CoCuAl2 in Pmc2_1, #26; vdW-DF-C09; density of states within about 0.2 eV of the Fermi level 0.434 states/eV per atom
VPt2, thin (001)-oriented layer, thickness of about 13 Å, with substitution of the outermost Pt by Ni; GGA-PBE; density of states within about 0.2 eV of the Fermi level 1.190 states/eV per atom; spin polarisation near the Fermi level 1.10 %; largest spin moment on one atom 0.538 μB